α-aluminum(III) oxide, vacancy-Ge pair (V_O–Ge_Al), net spin 1 μB at charge +2 and 0 μB at charge +1 by HSE06 hybrid DFT (remark: one charge is never the lowest (negative U); such energies were too low in their lab check) -> vertical optical emission energy, conduction band to defect, charge +2 before capture 4.05 eV, E_opt (vertical), electron photoionization to the conduction band from charge +1 7.73 eV, vertical optical emission energy, defect to valence band, charge +1 before capture 0.39 eV, vertical hole photoionization energy of the defect in charge state +2 4.06 eV